Compound  Symmetry  Case  Theory  Computed band gap [eV]
InSr2O3Cl  P4/nmm, tetragonal  on the lattice of Ba2InO3Cl  LC-ωPBE  8.65
B4PAs2Sb  Pmm2  -  ωB97X  5.89